{"formula": "Ni4Zn3Al", "sg": "I4/mmm", "case": "at 7.5 GPa", "xc": "GGA-PBEsol", "lowest optical phonon at the zone centre (negative if imaginary) [cm⁻¹]": 174.3}
{"formula": "full-Heusler AlCo2Cr", "case": "(001) biaxial strain, ε∥ = +2%, ε⊥ = 0", "xc": "PBEsol+SOC", "density of states within about 0.2 eV of the Fermi level [states/eV per atom]": 1.071, "largest spin moment on one atom [μB]": 1.546, "largest orbital moment on one atom, in size [μB]": 0.016}
{"formula": "HfTiZr2N", "sg": "Pmmm", "xc": "optB86b-vdW", "remark": "doubtful: it includes the strain energy of another functional's geometry", "energy of mixing from Hf2Zr2N and Ti2Zr2N in the P4/mmm structure [meV/atom]": -2.522}
{"formula": "tetragonal Pb2ClF5", "sg": "I4mm, tetragonal", "xc": "GGA-PBEsol", "lattice constant a [Å]": 6.263, "lattice constant c [Å]": 9.919, "density [g/cm³]": 4.651, "mean distance to the nearest neighbour [Å]": 2.182}
{"formula": "trigonal MgLiNaSe2", "sg": "P3m1, trigonal", "case": "at the lattice parameters of NaLiMgS2", "xc": "r2SCAN meta-GGA", "mean distance to the nearest neighbour [Å]": 2.530, "mean distance from the Se site to its first shell of neighbours [Å]": 2.630}
{"formula": "monoclinic Hg3NBr3", "sg": "Pm, monoclinic", "xc": "SOGGA", "bulk modulus [GPa]": 30}
{"formula": "Y4InAl2N7", "sg": "R3m", "xc": "GGA-PBEsol", "volume [Å³ per atom]": 12.3}
{"formula": "Y2Ni2Ga", "sg": "Immm", "case": "-0.75% biaxial strain in the (001) plane", "xc": "DFT-LDA", "calculated band gap [eV]": 0.00}
{"formula": "Mn3Si", "sg": "Pm-3n", "xc": "HISS", "density of states within about 0.2 eV of the Fermi level [states/eV per atom]": 0.326, "spin polarisation near the Fermi level [%]": 30.42, "largest spin moment on one atom [μB]": 4.208, "measured": "Mn3Si (DO3, Fm-3m): ordered moment = 0.19 μB (for Mn, A,C site)"}
{"formula": "rhombohedral Zn4SSeTe2", "sg": "R3m, rhombohedral", "xc": "HSE06 hybrid DFT", "calculated smallest direct gap [eV]": 1.382}
{"formula": "Na2CdF6", "sg": "Fm-3m", "xc": "HSE06 hybrid DFT", "formation energy [eV per atom]": -1.62}
{"formula": "tetragonal Al4RuCuCo6", "sg": "I4mm, tetragonal", "xc": "r2SCAN meta-GGA", "remark": "doubtful: it relaxed to a cell whose proportions differ from the given one's by over 8%", "magnetic moment [μB per atom]": 0.83}
{"formula": "In2BiSbO8", "sg": "Immm", "xc": "HISS+SOC", "calculated band gap [eV]": 2.82}
{"formula": "orthorhombic VTi2Si3", "sg": "Amm2, orthorhombic", "case": "ε_biax = -1.6% in the (100) plane", "xc": "GGA-PBEsol", "volume [Å³ per atom]": 13.4}
{"formula": "monoclinic SnGeSi", "sg": "C2/m, monoclinic", "case": "(100) biaxial strain, ε∥ = -2.4%, ε⊥ = 0", "xc": "r2SCAN meta-GGA", "lowest optical phonon at the zone centre (negative if imaginary) [cm⁻¹]": 56.49}
{"formula": "tetragonal Zn2Ag4La", "sg": "I4/mmm, tetragonal", "case": "at the lattice parameters of LaAg4Al2", "xc": "r2SCAN meta-GGA", "phonon-limited resistivity at 300 K [μΩ cm]": 25.5}